## silanol-terminated SiO2 (α-cristobalite, (101) face) with 4.9 single ≡Si–OH sites per nm², C atom (in C4H10BO2; bonded to 2 H, O and C; one of 2 alike) of the adsorbed product of the step O-H* + B(OEt)3 → O-B(OEt)2* + EtOH, coverage 0.61 per nm²
PBEsol ΔSCF on r²SCAN+rVV10 geometries results
remark: not checked against measurements; the product may have lower forms
core-level C 1s binding-energy shift (relative to C bonded to 2 H, O and C in gaseous B(OEt)3): -0.13 eV